A nearest-neighbor Naᵢ–N_{O} pair in alpha-quartz SiO₂ (charge -1, spin 1/2, about C1 symmetry, nucleus: Na with 3 O at 2.25 to 2.27 Å and 1 N at 2.28 Å, part of the defect, 2.8 Å from the atom with the most spin) was studied in PBEsol on HSE06 geometries (remark: this charge is never the stable one), where its ²³Na nuclear quadrupole coupling constant equals -4.39 MHz and its local spin population from Voronoi analysis equals 0.120 electrons.